HfPt4Se7Te3 (P3m1) (on the lattice of HfSn4Se7Te3) was studied in rev-vdW-DF2, where its calculated energy band gap equals 0.00 eV. Mg2O4SnZn (P2/m) (at 16 GPa) was studied in GGA-PBEsol, where its calculated energy band gap equals 0.16 eV. Within DFT-LDA, Al3Bi3In3P2Sb (Pmm2) is found to have a calculated energy band gap of 0.00 eV. CaLaY2Te4 (P2/m) (+0.8% uniaxial strain along [001]) was studied in rev-vdW-DF2, where its calculated energy band gap equals 0.00 eV. La2Pb4Pt3Rh (P-4m2) was studied in r²SCAN, where its calculated energy band gap equals 0.00 eV. Within evGW@r2SCAN, C6H2B2Cl2O4 (P-1) (at 2 GPa) is found to have a calculated energy band gap of 6.04 eV. Al2LaO6Y (Imm2) (at 6 GPa) was studied in rev-vdW-DF2, where its calculated energy band gap equals 4.08 eV. Within HSEsol, Ag3La4Ru (Pmm2) is found to have a calculated energy band gap of 0.00 eV. Within HSE, Tl2CaPbBr6 (Fm-3m) is found to have a calculated energy band gap of 3.85 eV. Within GGA-PBEsol, PdRu3Zr8 (P4/mmm) (on the lattice of Ti8Ru3Pd) is found to have a calculated energy band gap of 0.00 eV. Within PBEsol+DMFT, FeO3Tl (R-3) (+2.25% shear strain between [1-100] and [11-20]) is found to have a calculated energy band gap of 0.00 eV. Within r²SCAN, O5Pb2Sc2 (C2/m) is found to have a calculated energy band gap of 2.48 eV. CuW (Pmma) was studied in vdW-DF3-opt1, where its calculated energy band gap equals 0.00 eV. Zr4Cr2IrRh (P4/mmm) was studied in GGA-PBEsol, where its calculated energy band gap equals 0.00 eV. Within GGA-PBEsol, HfNi2Si2 (I4/mmm) (+1.5% uniaxial strain along [100]) is found to have a calculated energy band gap of 0.00 eV. Within HSE, brookite O2Ti (+0.75% uniaxial strain along [100]) is found to have a calculated energy band gap of 3.78 eV. In the lab, unstrained O2Ti (brookite, Pbca) shows a band gap of 3.2 eV (direct).